{"formula": "Nb4W3 (0001)", "sg": "R-3m", "case": "13.0-Å-thick slab", "xc": "DFT (PBEsol)", "surface energy γ [J/m2]": 3.44}
{"formula": "LaZn2GaGe (010)", "sg": "Imm2", "case": "4.3-Å-thick slab", "xc": "DFT (LDA)", "remark": "doubtful: it includes the strain energy of another functional's geometry", "surface energy γ [J/m2]": 1.19}
{"formula": "Nb2CN (11-20)", "sg": "P-6m2", "case": "7.5-Å-thick slab", "xc": "PET-MAD-S 1.6 (machine-learned potential)", "surface energy γ [J/m2]": 3.13}
{"formula": "sodium manganese trichloride (10-11)", "sg": "R-3", "case": "10.8-Å-thick slab", "xc": "hybrid DFT (HSE06)", "surface energy γ [J/m2]": 0.24}
{"formula": "VWFe2 (110)", "sg": "P4/mmm", "case": "5.8-Å-thick slab", "xc": "PET-OMat-S (machine-learned potential)", "surface energy γ [J/m2]": 2.84}
{"formula": "HfZrBi (100)", "sg": "Pnma", "case": "11.2-Å-thick slab", "xc": "SevenNet-l3i5 (machine-learned potential)", "surface energy γ [J/m2]": 1.19}
{"formula": "Pt2Ni", "sg": "I4/mmm", "case": "(001) surface, 22.0 Å film", "xc": "HSEsol", "remark": "doubtful: it includes the strain energy of another functional's geometry", "surface energy γ [J/m2]": 2.05}
{"formula": "K2NaCdF6 (100)", "sg": "I4/m", "case": "12.0-Å-thick slab", "xc": "HISS", "remark": "doubtful: it includes the strain energy of another functional's geometry", "surface energy γ [J/m2]": 0.35}
{"formula": "Ti2Cu3Si (10-10)", "sg": "P63/mmc", "case": "8.4-Å-thick slab", "xc": "hybrid DFT (HSE06)", "remark": "doubtful: it includes the strain energy of another functional's geometry", "surface energy γ [J/m2]": 1.89}
{"formula": "CuInSn", "sg": "P4/nmm", "case": "(100) surface, 11.2 Å film", "xc": "DFT (PBEsol)", "surface energy γ [J/m2]": 0.72}
{"formula": "ordered Cd0.8Hg0.2Se0.2Te0.8 (010)", "sg": "Imm2", "case": "11.4-Å-thick slab", "xc": "hybrid DFT (HSE06)", "surface energy γ [J/m2]": 0.26}
{"formula": "LaCuS2 (100)", "sg": "Pnma", "case": "7.2-Å-thick slab", "xc": "SevenNet-l3i5 (machine-learned potential)", "surface energy γ [J/m2]": 0.48}
{"formula": "CuTiGe", "sg": "Pnma", "case": "(010) surface, 3.8 Å film", "xc": "hybrid DFT (HSE06)", "remark": "doubtful: it includes the strain energy of another functional's geometry", "surface energy γ [J/m2]": 1.58}
{"formula": "Pb2HgF6 (110)", "sg": "Immm", "case": "10.0-Å-thick slab", "xc": "r²SCAN+rVV10", "remark": "doubtful: it includes the strain energy of another functional's geometry", "surface energy γ [J/m2]": 0.37}
{"formula": "La2Ni2Ga (100)", "sg": "C2/c", "case": "13.6-Å-thick slab", "xc": "hybrid DFT (HSE06)", "remark": "doubtful: it includes the strain energy of another functional's geometry", "surface energy γ [J/m2]": 0.83}
{"formula": "Pd2AuCuSn4 (11-20)", "sg": "P-3m1", "case": "10.3-Å-thick slab", "xc": "PET-MAD-S 1.6 (machine-learned potential)", "surface energy γ [J/m2]": 0.94}
{"formula": "Mg2Hf2Ti (110)", "sg": "I4/mmm", "case": "8.5-Å-thick slab", "xc": "r²SCAN+SOC", "remark": "doubtful: it includes the strain energy of another functional's geometry", "surface energy γ [J/m2]": 1.55}
{"formula": "Mn2Co3Al", "sg": "Cmmm", "case": "(010) surface, 17.8 Å film", "xc": "PET-OMat-S (machine-learned potential)", "surface energy γ [J/m2]": 2.61}
{"formula": "Ni5Cu (11-20)", "sg": "P-6m2", "case": "6.1-Å-thick slab", "xc": "hybrid DFT (HSE06)", "remark": "doubtful: it includes the strain energy of another functional's geometry", "surface energy γ [J/m2]": 1.66}
{"formula": "Mg2Au3Bi", "sg": "P4/mmm", "case": "(110) surface, 9.4 Å film", "xc": "DFT (r2SCAN)", "surface energy γ [J/m2]": 0.64}
{"formula": "VNi2Al3 (110)", "sg": "P4/mmm", "case": "5.9-Å-thick slab", "xc": "WC", "remark": "doubtful: it includes the strain energy of another functional's geometry", "surface energy γ [J/m2]": 2.04}
{"formula": "NiAlS2", "sg": "I-42d", "case": "(110) surface, 3.7 Å film", "xc": "DFT (r2SCAN)", "remark": "doubtful: it includes the strain energy of another functional's geometry", "surface energy γ [J/m2]": 0.46}
{"formula": "Fe2Pt3", "sg": "Fdd2", "case": "(010) surface, 6.5 Å film", "xc": "DFT (r2SCAN)", "remark": "doubtful: it includes the strain energy of another functional's geometry", "surface energy γ [J/m2]": 2.21}
{"formula": "RaPbTeO6 (11-20)", "sg": "P312", "case": "5.5-Å-thick slab", "xc": "HSE12s", "remark": "doubtful: it includes the strain energy of another functional's geometry", "surface energy γ [J/m2]": 0.82}
{"formula": "La2Zr3Zn2 (11-20)", "sg": "R3m", "case": "10.2-Å-thick slab", "xc": "DFT (PBEsol)", "surface energy γ [J/m2]": 1.22}
{"formula": "Zr8Au (001)", "sg": "I4/mmm", "case": "8.4-Å-thick slab", "xc": "EAM (force field)", "surface energy γ [J/m2]": 1.30}
{"formula": "MgZn2O3 (11-20)", "sg": "P-3m1", "case": "4.5-Å-thick slab", "xc": "OFR2", "remark": "doubtful: it includes the strain energy of another functional's geometry", "surface energy γ [J/m2]": 2.01}
{"formula": "SrMgPdAg (11-20)", "sg": "R3m", "case": "4.6-Å-thick slab", "xc": "DFT (r2SCAN)", "surface energy γ [J/m2]": 0.80}
{"formula": "LaAu2GaSi (100)", "sg": "P4/nmm", "case": "10.8-Å-thick slab", "xc": "WC", "remark": "doubtful: it includes the strain energy of another functional's geometry", "surface energy γ [J/m2]": 1.24}
{"formula": "L10 FeNi", "sg": "P4/mmm", "case": "(110) surface, 7.0 Å film", "xc": "WC", "surface energy γ [J/m2]": 3.07}
{"formula": "SrPtIn (001)", "sg": "P213", "case": "7.0-Å-thick slab", "xc": "DFT (PBEsol)", "surface energy γ [J/m2]": 0.81}
{"formula": "rubidium nickel tribromide (10-10)", "sg": "P63/mmc", "case": "18.8-Å-thick slab", "xc": "optPBE-vdW", "remark": "not the ground state; doubtful: it includes the strain energy of another functional's geometry", "surface energy γ [J/m2]": 0.21}